First-principles data

According to HSE06 hybrid DFT, Cu2CdSnSeS3 [Cm] has a calculated lowest direct bandgap of 1.00 eV and a calculated SOC-corrected band gap of 0.98 eV.